| compound | case | theory | remark | impurity segregation energy at its preferred segregation site, relative to its preferred site in bulk molybdenum (negative if bound) [eV] |
|---|---|---|---|---|
| Mg at the Σ17 (530)[001] symmetric tilt grain boundary in bcc Mo | 1.15 solute atoms per nm² | RPBE | the same calculation in r2SCAN missed its lab check | -0.32 |